Formula & Symmetry & Case & Method & Result & measured \\
\hline
WPO$_4$ & #88 & - & DFT (PBEsol) & ρ$_{calc}$ 8.213 g/cm3; ⟨d$_{NN}$⟩ 1.676 Å; cell length a 4.754 Å; cell length c 9.978 Å; average distance from the P site to its 8 nearest neighbors 2.134 Å & - \\
Ba2SrZr3O9 & Pmm2 & - & DFT (PBEsol) & ρ$_{calc}$ 5.973 g/cm3; ⟨d$_{NN}$⟩ 2.223 Å; cell length a 4.162 Å; lattice parameter b 12.48 Å; cell length c 4.174 Å; average distance from the Zr site to its 6 nearest neighbors 2.084 Å & - \\
TaReS$_3$Se & #156 & - & PBE+D3(BJ) & ρ$_{calc}$ 8.235 g/cm3; ⟨d$_{NN}$⟩ 2.445 Å; cell length a 3.276 Å; cell length c 11.77 Å; average distance from the Re site to its 6 nearest neighbors 2.454 Å & - \\
Cu$_3$Zn$_2$S$_5$ & #139 & - & DFT (PBEsol) & ρ$_{calc}$ 5.472 g/cm3; ⟨d$_{NN}$⟩ 2.413 Å; cell length a 3.462 Å; cell length c 24.39 Å; average distance from the Cu site to its 6 nearest neighbors 2.439 Å & - \\
ordered Cs$_{0.5}$Li$_{0.5}$TaO$_3$ & #225 & - & DFT (PBE) & ρ$_{calc}$ 7.481 g/cm3; ⟨d$_{NN}$⟩ 2.192 Å; cell length a 8.096 Å; average distance from the Cs site to its 12 nearest neighbors 2.863 Å & - \\
Co & #225 & - & DFT (PBEsol) & ρ$_{calc}$ 9.433 g/cm3; ⟨d$_{NN}$⟩ 2.448 Å; cell length a 3.462 Å; average distance from the Co site to its 12 nearest neighbors 2.448 Å & density 8.7 g/cm³ (α, fcc, high-temperature phase), a = 3.561 Å (cubic) \\
NaCuSnN$_2$ & #115 & - & DFT (PBEsol) & ρ$_{calc}$ 5.010 g/cm3; ⟨d$_{NN}$⟩ 2.240 Å; cell length a 3.689 Å; cell length c 5.683 Å; average distance from the Sn site to its 4 nearest neighbors 2.174 Å & - \\
Sn$_2$Pd & #139 & - & rev-vdW-DF2 & ρ$_{calc}$ 8.662 g/cm3; ⟨d$_{NN}$⟩ 2.885 Å; cell length a 3.252 Å; cell length c 12.47 Å; average distance from the Sn site to its 4 nearest neighbors 2.885 Å & - \\
MgSc$_2$S$_4$ thiospinel & - & +3% isotropic strain within the (001) plane & DFT (PBEsol) & ρ$_{calc}$ 2.685 g/cm3; ⟨d$_{NN}$⟩ 2.487 Å; shortest Mg–X distance (X in the first shell) 2.460 Å; first-shell Mg bond distance (max.) 2.460 Å; lattice strain perpendicular to the (001) planes -4.637 % & - \\
Nb$_4$C$_3$Al MAX phase & - & - & DFT (PBEsol) & ρ$_{calc}$ 7.117 g/cm3; ⟨d$_{NN}$⟩ 2.265 Å; cell length a 3.117 Å; cell length c 24.11 Å; average distance from the Al site to its 6 nearest neighbors 2.879 Å & density 7 g/cm³ (413 MAX phase), a = 3.13, c = 24.12 Å \\
In$_2$GaP$_2$As & #156 & - & r2SCAN meta-GGA & ρ$_{calc}$ 4.879 g/cm3; ⟨d$_{NN}$⟩ 2.472 Å; cell length a 4.120 Å; cell length c 10.10 Å; average distance from the As site to its 4 nearest neighbors 2.538 Å & - \\
Fe3Cu5 & P4mm & - & DFT (PBEsol) & ρ$_{calc}$ 8.892 g/cm3; ⟨d$_{NN}$⟩ 2.494 Å; cell length a 3.542 Å; cell length c 7.222 Å; first-shell ⟨d⟩ at the Cu site 2.591 Å & - \\